Calculated properties

| Crystal | Case | Method | Remark | Result |
|---|---|---|---|---|
| Cl replacing Si at the coherent interface between C54-TiSi2(001) and O-terminated α-quartz SiO2(0001) | one solute in every 0.59 nm², 1:1 surface cells coincident, 0.1° twist, SiO2 lattice strained by -2.9% and -3.4%, axes ordered from a (shortest) to c (longest) | DFT-PBEsol | not checked against measurements; an idealized interface, with no sites tried inside the SiO2 | E_seg at the most stable segregation site, relative to a substitutional site in bulk TiSi2 (negative if bound) -1.86 eV |
| Sb on the Si site at the (131) twin boundary in C54 TiSi2 | Si site, 2.7 Å from GB plane, Γ = 1/(0.73 nm²), axes a < b < c | DFT (r2SCAN) | not checked against measurements | impurity segregation energy with respect to a substitutional lattice site in bulk TiSi2 (negative if bound) 0.19 eV |